rev-vdW-DF2 run on the reaction Ru(CH2CHCHCH2)(CO)3* + O* → Ru(CH2CHCHCH2)(CO)2* + CO2* on Ru(0001) (remark: this method puts whole depositions too far uphill) finished: ΔrE for separately adsorbed species = 1.53 eV
r2SCAN+rVV10 run on clean ZrN(100) surface, etch step SF6(g) → 2 F (each on 1 Zr) + SF4 (on 1 Zr), where the SF4 is held only through its F, with no bond from its S to the surface (SF6 breaking its S-F bond), 1.36 nm² cell (remark: not checked against measurements; its electronic state is in doubt) finished: E(product) − E(separated reactants) = -7.19 eV
RPBE//rev-vdW-DF2 run on the reaction Ta(N(CH3)2)* → Ta* + N(CH3)2* on N-terminated ε-TaN(10-11) (remark: this method puts whole depositions too far uphill) finished: ΔrE for separately adsorbed species = 0.77 eV
optB88-vdW//r2SCAN+rVV10 run on bare tungsten(110), reaction HfCp(NMe2)3 → C11H22HfN3* + H* (by C-H scission; HfCp(NMe2)3 = (cyclopentadienyl)tris(dimethylamido)hafnium) at a full inhibitor layer of iodoethane (bound by EtI → C2H4* + I* + ½ H2; 2.7 per nm²), less one molecule per cell,, 1.48 nm² cell (remark: not checked against measurements; the inhibitors move aside, over an unknown barrier; the reference layer relaxed to a lower form) finished: E(adsorbed products) − E(separated reactants) = -1.67 eV
r2SCAN+rVV10//rev-vdW-DF2 run on CH3C(CH)NC(CH3)(O)NC(CH2)CH2(ads) → CH3C(CH)NC(CH3)NC(CH2)CH2(ads) + O(ads) on the Cu(111) surface (remark: not checked against measurements) finished: ΔrE for separately adsorbed species = -0.64 eV
rev-vdW-DF2//r2SCAN+rVV10 run on clean TiN(100) surface, reaction [CH3O]* + Ru(EtCp)2 → EtCp* + [CH3O]Ru(EtCp)* (Ru(EtCp)2 = bis(ethylcyclopentadienyl)ruthenium) at a full inhibitor layer of trimethoxy(phenyl)silane (bound by SiPh(OMe)3 → SiC8H11O2* + CH3O*; 1.1 per nm²), less one molecule per cell,, 1.78 nm² cell (remark: not checked against measurements) finished: E(adsorbed products) − E(separated reactants) = 0.65 eV
r2SCAN+rVV10//rev-vdW-DF2 run on transfer of CH3C(O)CC(CH3)O from adsorbed Ru(CH3C(O)CC(CH3)O) onto the Al-terminated RuAl(100) surface leaving Ru as an adatom (remark: this method puts whole depositions too far uphill) finished: ΔrE for separately adsorbed species = -0.30 eV
r2SCAN+rVV10//rev-vdW-DF2 run on splitting of chemisorbed CH3CH(CH3)NC(CH3)N into adsorbed CH3CH(CH3)NCCH3 and a nitrogen adatom on Al-terminated θ-CuAl2(001) (remark: not checked against measurements) finished: ΔrE for separately adsorbed species = 0.21 eV
rev-vdW-DF2 run on the reaction Al(CH3)3I* + MoO2I* → Al(CH3)2I* + MoO2(CH3)I* on Mo(321) (remark: this method puts whole depositions too far uphill) finished: ΔrE for separately adsorbed species = -1.34 eV
RPBE//r2SCAN+rVV10 run on amorphous Si3N4 with 4.3 NH2 and 4.3 NH per nm², reaction N-H* + HfCl4 → N-HfCl3* + HCl (first ligand exchange), 1.16 nm² cell (remark: not checked against measurements; its edge-sharing tetrahedra may be unusually reactive; one patch of a glass that a learned potential made) finished: overall reaction energy, from separated reactants to separated products = 0.61 eV, energy of the adsorbed products relative to the separated reactants, before desorption = 0.63 eV, desorption energy E_des (gaseous product) = -0.01 eV
r2SCAN+rVV10 run on NH2/NH3-terminated AlN(0001), with NH2 on 3/4 and NH3 on 1/4 of the topmost Al atoms, reaction N-H* + HfCp(NMe2)3 → N-Hf(NMe2)3* + CpH (HfCp(NMe2)3 = (cyclopentadienyl)tris(dimethylamido)hafnium), 1.00 nm² cell (remark: not checked against measurements; the polar slab has an unscreened field) finished: E(separated products) − E(separated reactants), with the surface annealed = 0.49 eV
HSE06-D3(BJ)//r2SCAN+rVV10 run on Si(100)-(2×1), with one F on each dimer atom, etch step (*Si)2SiF2 → the surface without it + SiF2(g) (SiF2 leaving; once the site has reacted with 1 F2), 1.18 nm² cell (remark: not checked against measurements) finished: surface reaction energy before product desorption = 2.78 eV